{"formula": "Heusler Co2GaTi", "case": "+3% biaxial strain in the (001) plane", "xc": "DFT (LDA)", "remark": "doubtful", "strain energy per atom [meV per atom]": 11.33, "average in-plane stress (tensile positive) [GPa]": 6.662}
{"formula": "BiNbO4", "sg": "Cmc2_1, #36", "case": "+2% biaxial strain in the (001) plane", "xc": "DFT-PBEsol", "strain energy per atom [meV per atom]": 7.986, "average in-plane stress (tensile positive) [GPa]": 4.594}
{"formula": "BeHg4Se5", "sg": "I-4, #82", "case": "+1% biaxial strain in the (001) plane", "xc": "DFT-PBEsol", "strain energy per atom [meV per atom]": 0.774, "average in-plane stress (tensile positive) [GPa]": 0.473}
{"formula": "MgO4Zn3", "sg": "Cmmm, #65", "case": "-1.6% uniaxial strain along [100]", "xc": "DFT-PBEsol", "strain energy per atom [meV per atom]": 1.734, "axial stress under uniaxial loading (tensile positive) [GPa]": -3.490}
{"formula": "Ag2As2BaCa", "sg": "P-3m1, #164", "case": "-1% biaxial strain in the (11-20) plane", "xc": "DFT-PBEsol", "strain energy per atom [meV per atom]": 1.689, "average in-plane stress (tensile positive) [GPa]": -1.106}
{"formula": "HTeY", "sg": "P-6m2, #187", "case": "-1.2% uniaxial strain along [0001]", "xc": "SevenNet-0+D3(BJ) (machine-learned potential)", "strain energy per atom [meV per atom]": 1.063, "axial stress under uniaxial loading (tensile positive) [GPa]": -1.519}
{"formula": "Al2BGaN4", "sg": "I-4, #82", "case": "-2% biaxial strain in the (001) plane", "xc": "SOGGA", "strain energy per atom [meV per atom]": 8.363, "average in-plane stress (tensile positive) [GPa]": -7.261}
{"formula": "CsRbNaAlH6", "sg": "F-43m", "case": "+1% biaxial strain in the (001) plane", "xc": "SCAN", "strain energy per atom [meV per atom]": 0.189, "average in-plane stress (tensile positive) [GPa]": 0.469}
{"formula": "AgCsKSb", "sg": "P2_1/m, #11", "case": "-3.6% biaxial strain in the (001) plane", "xc": "BEEF-vdW", "strain energy per atom [meV per atom]": 5.215, "average in-plane stress (tensile positive) [GPa]": -0.549}
{"formula": "PdPt2Sb2", "sg": "R-3m, #166", "case": "+2% uniaxial strain along [1-100], other dimensions held", "xc": "PET-OMat-S (machine-learned potential)", "strain energy per atom [meV per atom]": 3.502, "axial stress under uniaxial loading (tensile positive) [GPa]": 2.663}
{"formula": "AlBa2NbO6", "sg": "Fm-3m, #225", "case": "+2.4% uniaxial strain along [111]", "xc": "DFT-PBEsol", "strain energy per atom [meV per atom]": 6.665, "axial stress under uniaxial loading (tensile positive) [GPa]": 7.042}
{"formula": "AlN2Sc", "sg": "I4_1/amd, #141", "case": "+0.75% biaxial strain in the (001) plane", "xc": "optPBE-vdW", "strain energy per atom [meV per atom]": 1.189, "average in-plane stress (tensile positive) [GPa]": 2.614}
{"formula": "BeS", "sg": "P4_2/mnm, #136", "case": "+1.5% biaxial strain in the (001) plane", "xc": "DFT-r2SCAN", "strain energy per atom [meV per atom]": 3.557, "average in-plane stress (tensile positive) [GPa]": 2.580}
{"formula": "Al3As2InSb2", "sg": "Cm, #8", "case": "+0.8% biaxial strain in the (010) plane", "xc": "DFT-PBEsol", "strain energy per atom [meV per atom]": 1.186, "average in-plane stress (tensile positive) [GPa]": 0.887}
{"formula": "AlB7N8", "sg": "P3m1", "case": "+1% biaxial strain in the (0001) plane", "xc": "DFT-r2SCAN", "strain energy per atom [meV per atom]": 3.354, "average in-plane stress (tensile positive) [GPa]": 8.854}
{"formula": "BaAgAuF6", "sg": "C2", "case": "+4.5% shear strain between [001] and [010]", "xc": "SevenNet-l3i5 (machine-learned potential)", "strain energy per atom [meV per atom]": 0.233, "shear stress τ [GPa]": 0.094}
{"formula": "Z-phase CrNTa", "sg": "P4/nmm, #129", "case": "-1.5% biaxial strain in the (001) plane", "xc": "MACE-MPA-0 (machine-learned potential)", "strain energy per atom [meV per atom]": 9.629, "average in-plane stress (tensile positive) [GPa]": -9.714}
{"formula": "YPdP", "sg": "P63/mmc", "case": "+3% biaxial strain in the (0001) plane, other dimensions held", "xc": "HISS", "strain energy per atom [meV per atom]": 36.01, "average in-plane stress (tensile positive) [GPa]": 9.561}
{"formula": "Br2Cl4Rb2Ti", "sg": "I4/mmm, #139", "case": "+2.4% biaxial strain in the (001) plane, other dimensions held", "xc": "r²SCAN+rVV10", "strain energy per atom [meV per atom]": 3.664, "average in-plane stress (tensile positive) [GPa]": 0.805}
{"formula": "HKSn", "sg": "Ama2, #40", "case": "-3% biaxial strain in the (001) plane, other dimensions held", "xc": "DFT-r2SCAN", "strain energy per atom [meV per atom]": 7.829, "average in-plane stress (tensile positive) [GPa]": -1.620}
{"formula": "In5GaP4Sb2", "sg": "C222", "case": "+1% uniaxial strain along [010], other dimensions held", "xc": "DFT-r2SCAN", "strain energy per atom [meV per atom]": 0.743, "axial stress under uniaxial loading (tensile positive) [GPa]": 0.861}
{"formula": "H3Na2Rb", "sg": "Immm, #71", "case": "+1.5% uniaxial strain along [001], other dimensions held", "xc": "rSCAN", "strain energy per atom [meV per atom]": 0.230, "axial stress under uniaxial loading (tensile positive) [GPa]": 0.519}
{"formula": "zincblende InSb", "case": "+3% biaxial strain in the (001) plane", "xc": "DFT-PBEsol", "strain energy per atom [meV per atom]": 10.32, "average in-plane stress (tensile positive) [GPa]": 1.569}
{"formula": "Al2InN4Sc", "sg": "R-3m, #166", "case": "-2.4% biaxial strain in the (0001) plane", "xc": "PET-OMAD-S (machine-learned potential)", "strain energy per atom [meV per atom]": 20.26, "average in-plane stress (tensile positive) [GPa]": -13.91}
{"formula": "HgS2Zn", "sg": "Pna2_1, #33", "case": "+2% biaxial strain in the (001) plane, other dimensions held", "xc": "PET-MAD-S 1.6 (machine-learned potential)", "strain energy per atom [meV per atom]": 7.896, "average in-plane stress (tensile positive) [GPa]": 2.691}
{"formula": "SSe5Sn3", "sg": "R3, #146", "case": "+1.2% shear strain between [1-100] and [11-20]", "xc": "MACE-MPA-0+D3(BJ) (machine-learned potential)", "strain energy per atom [meV per atom]": 0.365, "shear stress τ [GPa]": 0.390}
{"formula": "hcp Au", "sg": "P6_3/mmc, #194", "case": "+1% uniaxial strain along [11-20], other dimensions held", "xc": "EAM (force field)", "strain energy per atom [meV per atom]": 1.169, "axial stress under uniaxial loading (tensile positive) [GPa]": 2.237}
{"formula": "CGe2Sn", "sg": "R3m, #160", "case": "+2% biaxial strain in the (0001) plane", "xc": "PET-OMAD-S (machine-learned potential)", "strain energy per atom [meV per atom]": 9.401, "average in-plane stress (tensile positive) [GPa]": 3.812}
{"formula": "Si-III", "case": "+3% uniaxial strain along [001], other dimensions held", "xc": "SG4", "strain energy per atom [meV per atom]": 8.138, "axial stress under uniaxial loading (tensile positive) [GPa]": 4.704}
{"formula": "Cd4SSe3", "sg": "Pm, #6", "case": "+0.8% biaxial strain in the (001) plane", "xc": "DFT-r2SCAN", "strain energy per atom [meV per atom]": 0.802, "average in-plane stress (tensile positive) [GPa]": 0.572}
{"formula": "CMgN2", "sg": "R-3m, #166", "case": "-1% uniaxial strain along [11-20]", "xc": "DFT-r2SCAN", "strain energy per atom [meV per atom]": 0.569, "axial stress under uniaxial loading (tensile positive) [GPa]": -1.367}
{"formula": "GePdTi", "sg": "F-43m, #216", "case": "-0.75% biaxial strain in the (110) plane", "xc": "DFT-r2SCAN", "strain energy per atom [meV per atom]": 1.716, "average in-plane stress (tensile positive) [GPa]": -1.952}